aqueous cleavage of the Ti-N bond of Ti(NH2)3-NHTi(NH2)3 (a cluster model of a nitrogen-rich nitride of Ti) by acid hydrolysis with H3O⁺, 3 further explicit waters, etchant at 1 mol/L, hydrolysis
functional: PBE0-D3(BJ)/SMD//B3LYP-D4
remark: this method missed its lab check; includes the metal's uptake of water; the metal may hold too few waters; forms with a further bridge, which can be much lower, were left out
Gibbs energy change ΔG for forming the prereaction complex from the separated reactants at 25 °C: -485.7 kJ/mol
ΔG‡ (Ti–N cleavage, 25 °C, vs. separated reactants): -443.0 kJ/mol
Gibbs free energy of the product complex relative to the separated reactants at 25 °C: -486.0 kJ/mol

Si-O bond breaking by HF(aq) plus H3O⁺(aq) in SiGe modeled as a Si(GeH3)3-OH cluster, 3 further explicit waters, etchant at 1 mol/L, its parts already together, associative path
functional: r2SCAN-D4/SMD//B3LYP-D4
remark: this method missed its lab check
Gibbs energy change ΔG for forming the prereaction complex from the separated reactants at 25 °C: 20.2 kJ/mol
Gibbs energy of activation for TS1 measured from the separated reactants (Si-F formation and H transfer, 25 °C): 48.2 kJ/mol
free energy ΔG of the reaction intermediate referenced to infinitely separated reactants (adduct, 25 °C): 45.7 kJ/mol
Gibbs free energy of the product complex relative to the separated reactants at 25 °C: 11.6 kJ/mol

NH3-aided aqueous reaction of water with the SiGe model cluster Si(GeH3)3-GeH3 that breaks the Si–Ge bond, 3 further explicit waters, etchant at 1 mol/L, associative path
functional: r2SCAN-D4/SMD//B3LYP-D4
remark: this method missed its lab check
Gibbs energy change ΔG for forming the prereaction complex from the separated reactants at 25 °C: 28.0 kJ/mol
Gibbs energy of activation for TS1 measured from the separated reactants (Si-O formation and H transfer, 25 °C): 81.8 kJ/mol
free energy of intermediate 1 (adduct) at 25 °C with respect to the separated reactants: 68.5 kJ/mol
relative free energy of TS2 at 25 °C (Si-Ge cleavage, separated reactants taken as zero): 83.5 kJ/mol
relative Gibbs energy ΔG of INT2 (bond cleaved, incoming group bound to the central atom, 25 °C, separated reactants as zero): 57.8 kJ/mol
relative Gibbs energy of the third transition state (hydrogen transfer, 25 °C, separated reactants = 0): 57.6 kJ/mol

cleavage of the Ga–O bond by aqueous F⁻ in the GaCl2(H2O)-OGa(OH)2(H2O) cluster model of Ga2O3, 3 further explicit waters, etchant at 1 mol/L, a path on which the metal first binds the new group
functional: LC-ωPBE-D3(BJ)/SMD//B3LYP-D4
remark: this method missed its lab check; includes the metal's uptake of water; the metal may hold too few waters; forms with a further bridge, which can be much lower, were left out
Gibbs energy change ΔG for forming the prereaction complex from the separated reactants at 25 °C: 3.6 kJ/mol
Gibbs free energy change at 25 °C from the separated reactants to transition state 1 (Ga-F bond-forming step): 22.7 kJ/mol
Gibbs free energy of the intermediate (bond intact, new non-water ligand on the metal) relative to the separated reactants at 25 °C: -9.5 kJ/mol
relative free energy of TS2 at 25 °C (Ga-O cleavage, separated reactants taken as zero): 21.0 kJ/mol
Gibbs free energy of the product complex relative to the separated reactants at 25 °C: 1.7 kJ/mol

aqueous cleavage of the Si-H bond of Si-H on the dimer of a nine-atom cage cut from Si(100) and capped with H (a cluster model of silicon) by HF2⁻ with NH4⁺, 3 further explicit waters, etchant at 1 mol/L, its parts already together, associative path
functional: ωB97M-V/SMD//B3LYP-D4
remark: this method missed its lab check
Gibbs energy change ΔG for forming the prereaction complex from the separated reactants at 25 °C: 26.8 kJ/mol
free energy ΔG of the reaction intermediate referenced to infinitely separated reactants (adduct, 25 °C): 64.0 kJ/mol
free energy of the Si–H cleavage/H-transfer transition state TS2 at 25 °C relative to the reactants at infinite separation: 117.6 kJ/mol
Gibbs free energy of the product complex relative to the separated reactants at 25 °C: -5.6 kJ/mol

wet-etch step in which aqueous H2PO4⁻ breaks the Si-N bond of the SiCN cluster model Si(CH3)3-NHSiH3, 3 further explicit waters, etchant at 1 mol/L, direct path with no adduct
functional: PBE0-D3(BJ)/SMD//B3LYP-D4
remark: this method missed its lab check
Gibbs energy change ΔG for forming the prereaction complex from the separated reactants at 25 °C: 13.1 kJ/mol
transition-state free energy relative to infinitely separated reactants at 25 °C (Si–O bond forms as Si–N bond breaks): 88.2 kJ/mol
Gibbs free energy of the product complex relative to the separated reactants at 25 °C: -29.1 kJ/mol

cleavage of the Mo–O bond by aqueous F⁻ in the MoO2(OH)-OMoO2OH cluster model of MoO3, 2 further explicit waters, etchant at 1 mol/L, a path on which the metal first binds the new group
functional: ωB97M-V/SMD//B3LYP-D4
remark: this method missed its lab check; includes the metal's uptake of water; the metal may hold too few waters; forms with a further bridge, which can be much lower, were left out
Gibbs energy change ΔG for forming the prereaction complex from the separated reactants at 25 °C: -29.2 kJ/mol
Gibbs energy of activation for TS1 measured from the separated reactants (Mo-F formation and H transfer, 25 °C): -23.2 kJ/mol
Gibbs free energy of the intermediate (bond intact, new non-water ligand on the metal) relative to the separated reactants at 25 °C: -62.6 kJ/mol
Gibbs free energy of TS2 (Mo–O bond cleavage with H transfer) relative to the separated reactants at 25 °C: -16.6 kJ/mol
Gibbs free energy of the product complex relative to the separated reactants at 25 °C: -37.4 kJ/mol

the aqueous cleavage of the B-O bond of B(OH)2-OPO(OH)2 (a cluster model of borophosphosilicate glass) by water (helped by H3PO4), 3 further explicit waters, etchant at 1 mol/L, associative path
functional: ωB97M-V/C-PCM//B3LYP-D4
remark: this method missed its lab check
Gibbs energy change ΔG for forming the prereaction complex from the separated reactants at 25 °C: -14.0 kJ/mol

reaction of aqueous F⁻ and NH4⁺ with SiH2(SiH3)-H that breaks its Si-H bond (a cluster representing silicon), 3 further explicit waters, etchant at 1 mol/L, its parts already together, associative path
functional: DLPNO-CCSD(T)/CBS//B3LYP-D4 plus ωB97M-V/SMD solvation
remark: this method missed its lab check
Gibbs energy change ΔG for forming the prereaction complex from the separated reactants at 25 °C: 32.8 kJ/mol
Gibbs free energy change at 25 °C from the separated reactants to transition state 1 (Si-F bond-forming step): 74.8 kJ/mol
free energy ΔG of the reaction intermediate referenced to infinitely separated reactants (adduct, 25 °C): 71.2 kJ/mol
free energy of the Si–H cleavage/H-transfer transition state TS2 at 25 °C relative to the reactants at infinite separation: 98.8 kJ/mol
Gibbs free energy of the product complex relative to the separated reactants at 25 °C: -10.9 kJ/mol

combined attack of HF and H3O⁺ in water that cleaves the Sn–N bond of the oxidized tin nitride surface model SnF3-NHSn(OH)3, 3 further explicit waters, etchant at 1 mol/L, its parts already together, a path on which the metal first binds the new group
functional: ωB97M-V/C-PCM//B3LYP-D4
remark: this method missed its lab check; includes the metal's uptake of water; the metal may hold too few waters; forms with a further bridge, which can be much lower, were left out
Gibbs energy change ΔG for forming the prereaction complex from the separated reactants at 25 °C: -190.8 kJ/mol
free energy of activation from the separated reactants to the first transition state at 25 °C (Sn–F bond formation with 2 hydrogen transfers): -136.5 kJ/mol
Gibbs free energy of the intermediate (bond intact, new non-water ligand on the metal) relative to the separated reactants at 25 °C: -212.6 kJ/mol
Gibbs free energy of TS2 (Sn–N bond cleavage with H transfer) relative to the separated reactants at 25 °C: -138.6 kJ/mol
Gibbs free energy of the product complex relative to the separated reactants at 25 °C: -254.2 kJ/mol

OH⁻ attack on the Si-B bond of the SiF3-BH3⁻ cluster, a model of B-doped Si, in water, 3 further explicit waters, etchant at 1 mol/L, associative path
functional: DLPNO-CCSD(T)/CBS//B3LYP-D4 plus ωB97M-V/SMD solvation
remark: this method missed its lab check; continuum solvation is poor at so high a charge
Gibbs energy change ΔG for forming the prereaction complex from the separated reactants at 25 °C: 41.4 kJ/mol
Gibbs free energy change at 25 °C from the separated reactants to transition state 1 (Si-O bond-forming step): 71.9 kJ/mol
free energy of intermediate 1 (adduct) at 25 °C with respect to the separated reactants: 31.8 kJ/mol
Gibbs energy ΔG of transition state 2 (transfer of hydrogen) relative to the infinitely separated reactants at 25 °C: 119.6 kJ/mol
G_rel of intermediate 2 (adduct, 25 °C, reference: reactants at infinite separation): 19.9 kJ/mol
relative Gibbs energy of the third transition state (hydrogen transfer, 25 °C, separated reactants = 0): 23.6 kJ/mol

oxalic-acid-induced rupture of the Ta-O linkage in the TaO(OH)2-OTaO(OH)2 cluster (a model of Ta2O5) in aqueous solution, 3 further explicit waters, etchant at 1 mol/L, a path on which the metal first binds the new group
functional: ωB97M-V/SMD//B3LYP-D4
remark: this method missed its lab check; includes the metal's uptake of water; the metal may hold too few waters; forms with a further bridge, which can be much lower, were left out
Gibbs energy change ΔG for forming the prereaction complex from the separated reactants at 25 °C: -81.2 kJ/mol
Gibbs free energy change at 25 °C from the separated reactants to transition state 1 (Ta-O bond-forming step): -79.0 kJ/mol
free energy of intermediate 1 (bond not yet cleaved, new ligand other than water bound to the metal) at 25 °C with respect to the separated reactants: -116.4 kJ/mol
ΔG(separated reactants → transition state 2) for forming the Ta–O bond at 25 °C: -82.9 kJ/mol
ΔG of the second intermediate vs. separated reactants (bond intact, new ligand other than H2O on the metal, 25 °C): -153.8 kJ/mol
ΔG(TS3, 2 H transfers) vs. separated reactants at 25 °C: -93.9 kJ/mol

the aqueous cleavage of the Ga-As bond of Ga(OH)2(H2O)-AsH2 (a cluster model of GaAs) by HF, 6 further explicit waters, etchant at 1 mol/L, a path on which the metal first binds the new group
functional: ωB97M-V/C-PCM//B3LYP-D4
remark: this method missed its lab check; includes the metal's uptake of water; the metal may hold too few waters
Gibbs energy change ΔG for forming the prereaction complex from the separated reactants at 25 °C: -25.3 kJ/mol
Gibbs free energy change at 25 °C from the separated reactants to transition state 1 (Ga-F bond-forming step): 2.5 kJ/mol
free energy of intermediate 1 (bond not yet cleaved, new ligand other than water bound to the metal) at 25 °C with respect to the separated reactants: -37.3 kJ/mol
free energy at 25 °C of the second activated complex (2 hydrogen transfers) relative to the sum of the individual reactant free energies: 55.6 kJ/mol
ΔG of the second intermediate vs. separated reactants (bond intact, new ligand other than H2O on the metal, 25 °C): 0.4 kJ/mol
Gibbs free energy of the product complex relative to the separated reactants at 25 °C: -24.4 kJ/mol

NH3-mediated hydrolytic cleavage of the Si–Si bond of the silicon model cluster SiH(SiH3)F-SiH3 in water, 3 further explicit waters, etchant at 1 mol/L, associative path
functional: PBE0-D3(BJ)/SMD//B3LYP-D4
remark: this method missed its lab check
Gibbs energy change ΔG for forming the prereaction complex from the separated reactants at 25 °C: 23.0 kJ/mol
Gibbs energy of activation for TS1 measured from the separated reactants (Si-O formation and H transfer, 25 °C): 21.5 kJ/mol
free energy ΔG of the reaction intermediate referenced to infinitely separated reactants (adduct, 25 °C): 18.0 kJ/mol
TS2 free energy referenced to the infinitely separated reactants (Si–Si bond rupture and H transfer, 25 °C): 51.0 kJ/mol
Gibbs free energy of the product complex relative to the separated reactants at 25 °C: -73.6 kJ/mol

the aqueous cleavage of the Si-F bond of Si(SiH3)3-F (a cluster model of silicon after a halogen's etch) by acid hydrolysis with H3O⁺, 6 further explicit waters, etchant at 1 mol/L, direct path with no adduct
functional: r2SCAN-D4/SMD//B3LYP-D4
remark: this method missed its lab check; probably too high, as the hydronium must stay beside the bond
Gibbs energy change ΔG for forming the prereaction complex from the separated reactants at 25 °C: 35.5 kJ/mol
G(TS) − G(separated reactants) for Si–O bond making, Si–F bond breaking and 2 H transfers at 25 °C: 58.7 kJ/mol
Gibbs free energy of the product complex relative to the separated reactants at 25 °C: 39.6 kJ/mol

the aqueous cleavage of the Si-N bond of SiH(OH)2-NHSiH3 (a cluster model of silicon nitride) by HO2⁻ (keeping its O-O bond), 3 further explicit waters, etchant at 1 mol/L, associative path
functional: ωB97M-V/C-PCM//B3LYP-D4
remark: this method missed its lab check
Gibbs energy change ΔG for forming the prereaction complex from the separated reactants at 25 °C: -16.2 kJ/mol
Gibbs free energy change at 25 °C from the separated reactants to transition state 1 (Si-O bond-forming step): 13.8 kJ/mol
free energy of intermediate 1 (adduct) at 25 °C with respect to the separated reactants: 4.8 kJ/mol
Gibbs energy ΔG of transition state 2 (transfer of hydrogen) relative to the infinitely separated reactants at 25 °C: 23.4 kJ/mol
G_rel of intermediate 2 (adduct, 25 °C, reference: reactants at infinite separation): 9.9 kJ/mol
free energy at 25 °C of the third activated complex (cleavage of the Si-N bond) with the separated reactants taken as zero: 7.6 kJ/mol

the aqueous cleavage of the Si-N bond of Si(NH2)2(OH)-N(SiH3)2 (a cluster model of silicon nitride) by two HF, 3 further explicit waters, etchant at 1 mol/L, its parts already together, associative path
functional: ωB97M-V/SMD//B3LYP-D4
remark: this method missed its lab check
Gibbs energy change ΔG for forming the prereaction complex from the separated reactants at 25 °C: -4.9 kJ/mol
Gibbs energy of activation for TS1 measured from the separated reactants (Si-F formation and H transfer, 25 °C): 13.1 kJ/mol
free energy of intermediate 1 (adduct) at 25 °C with respect to the separated reactants: -31.1 kJ/mol
free energy at 25 °C of the second activated complex (2 hydrogen transfers) relative to the sum of the individual reactant free energies: -16.5 kJ/mol
G_rel of intermediate 2 (adduct, 25 °C, reference: reactants at infinite separation): -72.5 kJ/mol
ΔG‡ for Si-F bond formation via TS3 measured from the separated reactants at 25 °C: -50.0 kJ/mol

H3PO4 attack on SiF3-CH2SiH3 (a cluster representing SiC or SiCO) in water leading to Si–C cleavage, 3 further explicit waters, etchant at 1 mol/L, associative path
functional: LC-ωPBE-D3(BJ)/SMD//B3LYP-D4
remark: this method missed its lab check
Gibbs energy change ΔG for forming the prereaction complex from the separated reactants at 25 °C: 31.5 kJ/mol
Gibbs energy of the first transition state relative to the separated reactants (2 Si-O bonds form, 25 °C): 82.4 kJ/mol
free energy ΔG of the reaction intermediate referenced to infinitely separated reactants (adduct, 25 °C): 55.6 kJ/mol
free energy of the second transition state (Si–C bond breaking and hydrogen transfer) relative to the isolated reactants at 25 °C: 147.0 kJ/mol
Gibbs free energy of the product complex relative to the separated reactants at 25 °C: -58.2 kJ/mol

Si(OSiH3)(OH)2–OSiH3 + H2O (aqueous Si–O cleavage, SiO2 cluster model), 4 further explicit waters, in pure water, associative path
functional: ωB97M-V/SMD//B3LYP-D4
remark: this method missed its lab check
Gibbs energy change ΔG for forming the prereaction complex from the separated reactants at 25 °C: 13.2 kJ/mol
Gibbs free energy change at 25 °C from the separated reactants to transition state 1 (Si-O bond-forming step): 56.6 kJ/mol
free energy of intermediate 1 (adduct) at 25 °C with respect to the separated reactants: 55.1 kJ/mol
free energy at 25 °C of the second activated complex (2 hydrogen transfers) relative to the sum of the individual reactant free energies: 81.1 kJ/mol
G_rel of intermediate 2 (adduct, 25 °C, reference: reactants at infinite separation): 80.7 kJ/mol
free energy of adduct intermediate IM3 with respect to the isolated reactants at 25 °C: 70.1 kJ/mol

the aqueous cleavage of the Al-O bond of [Al(OH)3-OSi(OH)3]⁻ (a cluster model of a silicate of Al) by HF with H3O⁺, 3 further explicit waters, etchant at 1 mol/L, its parts already together, a path on which the metal first binds the new group
functional: ωB97M-V/SMD//B3LYP-D4
remark: this method missed its lab check; includes the metal's uptake of water; the metal may hold too few waters; forms with a further bridge, which can be much lower, were left out
Gibbs energy change ΔG for forming the prereaction complex from the separated reactants at 25 °C: -54.7 kJ/mol

Si–N bond cleavage by aqueous H2PO4⁻ in the silicon nitride cluster model Si(NHSiH3)2(NH2)-NH2, 3 further explicit waters, etchant at 1 mol/L, associative path
functional: LC-ωPBE-D3(BJ)/SMD//B3LYP-D4
remark: this method missed its lab check
Gibbs energy change ΔG for forming the prereaction complex from the separated reactants at 25 °C: 13.1 kJ/mol
Gibbs free energy change at 25 °C from the separated reactants to transition state 1 (Si-O bond-forming step): 25.5 kJ/mol
free energy of intermediate 1 (adduct) at 25 °C with respect to the separated reactants: -35.8 kJ/mol
G_rel of intermediate 2 (adduct, 25 °C, reference: reactants at infinite separation): -29.1 kJ/mol
Gibbs energy ΔG of transition state 2 (transfer of hydrogen) relative to the infinitely separated reactants at 25 °C: -26.4 kJ/mol
free energy of adduct intermediate IM3 with respect to the isolated reactants at 25 °C: -34.0 kJ/mol

aqueous cleavage of the Si-O bond of SiF3-OAs(OH)2 (a cluster model of arsenic-doped oxide) by water (helped by H3PO4), 3 further explicit waters, etchant at 1 mol/L, associative path
functional: ωB97M-V/C-PCM//B3LYP-D4
remark: this method missed its lab check
Gibbs energy change ΔG for forming the prereaction complex from the separated reactants at 25 °C: 23.9 kJ/mol

the aqueous cleavage of the Si-O bond of Si(OH)2-O in the ring Si(OH)2O(SiH2O)3 (a cluster model of SiO2) by HF with HCl, 3 further explicit waters, etchant at 1 mol/L, its parts already together, associative path
functional: r2SCAN-D4/SMD//B3LYP-D4
remark: this method missed its lab check
Gibbs energy change ΔG for forming the prereaction complex from the separated reactants at 25 °C: 18.0 kJ/mol
free energy of activation from the separated reactants to the first transition state at 25 °C (Si–F bond formation with 3 hydrogen transfers): 50.5 kJ/mol
free energy of intermediate 1 (adduct) at 25 °C with respect to the separated reactants: 18.6 kJ/mol
Gibbs energy ΔG of transition state 2 (transfer of hydrogen) relative to the infinitely separated reactants at 25 °C: 52.5 kJ/mol
G_rel of intermediate 2 (adduct, 25 °C, reference: reactants at infinite separation): 44.2 kJ/mol
free energy of adduct intermediate IM3 with respect to the isolated reactants at 25 °C: 43.6 kJ/mol

aqueous cleavage of the Si-O bond of SiF-O at a corner of the cube Si8O12, whose other corners bear H (a cluster model of SiO2) by water (helped by H3PO4), 3 further explicit waters, etchant at 1 mol/L, associative path
functional: ωB97M-V/C-PCM//B3LYP-D4
remark: this method missed its lab check
Gibbs energy change ΔG for forming the prereaction complex from the separated reactants at 25 °C: 30.2 kJ/mol
Gibbs energy of activation for TS1 measured from the separated reactants (Si-O formation and H transfer, 25 °C): 84.4 kJ/mol
free energy ΔG of the reaction intermediate referenced to infinitely separated reactants (adduct, 25 °C): 76.3 kJ/mol
Gibbs free energy of TS2 (Si–O bond cleavage with 2 H transfers) relative to the separated reactants at 25 °C: 86.3 kJ/mol
Gibbs free energy of the product complex relative to the separated reactants at 25 °C: 28.4 kJ/mol